DFT results

HSE06 on r2SCAN geometries predicts that an O atom (bonded to 2 In, 1 Ga and 1 Zn; 2.93 Å from the defect) at an O vacancy holding one H (charge -1; as H on metal; the missing O was bonded to 1 In, 1 Ga and 1 Zn; nearest metals Zn at 2.0 Å, In at 2.1 Å, Ga at 2.2 Å, Ga at 2.6 Å and Ga at 2.9 Å) in InGaZnO4 in the amorphous phase (remark: such values missed their lab check; a learned potential made the glass; it may ionize in a larger cell; metals trap two of the electrons, and in HSE06 such forms are almost never as stable as charge +1; the sign means little, as η is near 1) has a C_Q (e²qQ/h) of ¹⁷O of -2.67 MHz.